Calculated properties

Calculations on PdFe2 in Immm with GGA-PBEsol yield a magnetic moment of 2.0 μB/atom. Calculations on InSbTe₃ in Immm (at 6 gigapascals) with LDA (remark: doubtful) yield a density of states within about 0.2 eV of the Fermi level of 0.330 states/eV per atom. With PBE0@PBE, we obtain for a sheet of WMoTe₄ (under an in-plane biaxial strain of -2%) an electron affinity of 2.9 eV. With SevenNet-l3i5 (machine-learned potential), we obtain for NbTaSi₄ in Amm2 a volume of 15 Å³/atom.